rhombohedral Pr3NdZr4O14 [R-3m, no. 166] / r²SCAN / average volume per atom: 14.1 Å³/atom